{"formula": "amorphous In-Ga-Zn-O (In:Ga:Zn = 4:2:3)", "case": "In atom (with a share of the trapped electrons; neighbours O at 2.09, 2.11, 2.16 and 2.30 Å; nearest metal In at 2.80 Å; 2.07 Å from the defect) at an O vacancy holding one H (charge -1; as H on metal; the missing O was bonded to 2 In and 1 Zn; nearest metals In at 1.7 Å, In at 2.1 Å, Zn at 2.1 Å, In at 3.4 Å and In at 3.5 Å)", "xc": "DFT (r2SCAN)", "remark": "such values missed their lab check, which had only other elements; a learned potential made the glass; metals trap two of the electrons, and in HSE06 such forms are almost never as stable as charge +1", "¹¹⁵In C_Q [MHz]": -201, "quadrupole asymmetry parameter η": 0.54}
{"formula": "Ru", "sg": "P63/mmc", "case": "Ta replacing Ru at the peak of the γ-surface path for a 1/3[1-100] displacement on (0001)", "xc": "RPBE on r²SCAN geometries", "remark": "not checked against measurements", "ΔE_seg (site adjacent to the fault plane, nearest position, negative = segregation favored) [eV]": -0.326}
{"formula": "fluorite CeO2", "case": "interstitial Zn atom, under the most favourable growth conditions for the dopant, Δμ_Zn = 0 eV relative to the elemental phase", "xc": "r²SCAN with HSE06 band edges", "remark": "a lower state may be missing; not checked against measurements", "E_form at the VBM (q = +2) [eV]": -3.09, "formation energy (E_F = E_g/2) [eV]": 0.54}
{"formula": "vacancy-compensated antipolar Pbca-Hf0.5Zr0.5O2 (12.5 cation% Gd, 6.25 cation% Ce, 3.12% of O sites vacant)", "case": "0 GPa, Hf13Zr13Gd4Ce2O62 quasirandom supercell, single configuration", "xc": "r²SCAN+rVV10", "remark": "the antipolar phase is strongly distorted", "effective coordination number (ECN) of Gd": 6.9, "average bond distance of Gd to its bonded neighbors [angstrom]": 2.329, "effective coordination number (ECN) of Hf": 6.6, "average bond distance of Hf to its bonded neighbors [angstrom]": 2.133, "effective coordination number (ECN) of Zr": 6.6, "average bond distance of Zr to its bonded neighbors [angstrom]": 2.145}
{"formula": "gas-phase dissociation ScCl2(OEt) → ScCl(OEt) + Cl", "xc": "r²SCAN-D4//ωB97X-D3(BJ)", "remark": "not checked against measurements", "bond dissociation energy (BDE) at 0 K [eV]": 5.29}
{"formula": "reaction AlH3(N(CH3)3)* → AlH3* + N(CH3)3* on Ir(111) precovered with 11.6 Al per nm²", "case": "slab cell with a surface area of 1.03 nm²", "xc": "rev-vdW-DF2", "remark": "this method missed its lab check on clean surfaces' barriers; the surface itself rearranges; an adsorbed state may be short-lived; the barrier may be too high, as the path starts above the reactants' lowest state; the saddle has no imaginary mode on a rigid slab; the search may have missed a lower arrangement of the layer", "forward barrier E_a,fwd, referenced to the adsorbed reactant [eV]": 0.42}
{"formula": "gas-phase fragmentation [Mo(CO)5(PH3)]⁺ → [Mo(CO)4(PH3)]⁺ + CO", "xc": "ωB97M-V//ωB97X-D3(BJ)", "remark": "not checked against measurements; far from the other functionals", "dissociation energy (T = 0 K) [eV]": 1.46}
{"formula": "acetylacetone (enol) adsorbed on bare monoclinic HfO2(-111)", "case": "coverage 0.76 per nm², reacted: split into C5H7O2 (on Hf) and H (on O), 1 O-H bond opened", "xc": "HSE06-D3//r²SCAN+rVV10", "remark": "other products may be lower", "energy of reactive adsorption from the gas phase, negative for exothermic adsorption [eV]": -2.88}